Simulation summary

zinc silicate (space group #122), rhenium substituting for silicon, sublattice concentration 1/4 by r2SCAN -> total magnetic moment per cell 1.074 Bohr magnetons